{"formula": "a-InGaZnO4 (6.9 OH/nm²)", "case": "surface O atom (bonded to Ga and In, and to Sn of the adsorbate; 0.3 Å below the adsorbate-free surface's top heavy atom) beside the adsorbed product of the step O-SnBr3* + H2O → O-SnBr2(OH)* + HBr (earlier: SnBr4 binds at O-H and loses Br as HBr), coverage 0.86 per nm²", "xc": "r2SCAN ΔSCF on r2SCAN+rVV10 geometries", "remark": "its lab check passed, but had no case like this; one small patch, and a learned potential made the glass; the surface is metastable, as it has a lower form; the product may have lower forms", "BE(O 1s) relative to E_vac of the surface prior to adsorption (single-line experimental calibration) [eV]": 535.26, "O 1s core-level shift with respect to the substrate line [eV]": 0.71, "O 1s initial-state shift vs. the substrate line [eV]": 0.49, "final-state relaxation term in BE(O 1s) − BE(substrate O 1s) [eV]": 0.22}